[r2SCAN+rVV10] Ti-doped m-ZrO2 (P21/c), 6.25 cat% Ti, polar-phase (111) in-plane lattice, ε∥ = +3%, this phase in its lowest-energy epitaxial orientation, single quasirandom Zr30Ti2O64 supercell (remark: not checked against measurements; the polar phase is strongly distorted): energy relative to the polar Pca21 film = -35.9 meV per formula unit
[transition-state theory on r2SCAN+rVV10] amorphous SiO2 with 4.1 OH per nm², reaction O-H* + Ru(chd)(CO)3 → O-Ru(CO)3(chd·H)* (Ru(chd)(CO)3 = tricarbonyl(1,3-cyclohexadiene)ruthenium) at a full inhibitor layer of bis(dimethylamino)dimethylsilane (bound by SiMe2(NMe2)2 + H* → SiC4H12N* + C2H7N; 2.1 per nm²), 1.45 nm² cell, gas at 10 Pa (remark: not checked against measurements; from a constrained structure, not a true saddle; one patch of a glass that a learned potential made; the slab has a lower form; with estimated vibrations): log10 of the prefactor of the reaction from the adsorbed state in s⁻¹ (250 °C) = 12.5, log10 of the rate constant of the reaction from the adsorbed state in s⁻¹ (250 °C) = -29.7
[harmonic transition-state theory on optB88-vdW//rev-vdW-DF2] reaction Sc(CH3NC(CH3)NCH2)Cp2* → ScCp2* + CH3NC(CH3)NCH2* on Al/Sc-terminated Al3Sc(111) (remark: the same calculation in rev-vdW-DF2 missed its lab check on barriers; the barrier may be far too high, as the path may not begin at the reactant's lowest pose): log10 of the forward rate constant in s⁻¹ (200 °C) = 5.8, log10 of the forward rate constant in s⁻¹ (300 °C) = 6.7, log10 of the forward rate constant in s⁻¹ (400 °C) = 7.4, log10 of the backward rate constant in s⁻¹ (300 °C, per site at unit coverages) = 3.8
[ωB97M-V/SMD//B3LYP-D4 with 12 explicit outer waters] the aqueous equilibrium [Ni(H2O)6]²⁺ + NO2⁻ ⇌ [Ni(NO2)(H2O)4]⁺ + 2 H2O, ligand, in any protonation state: nitrite (remark: this method missed its lab check; the method's mean absolute error on like measurements is 1.8 log units): log10 of the binding constant at 25 °C = 2.7, standard Gibbs energy of reaction at 25 °C = -15.2 kJ/mol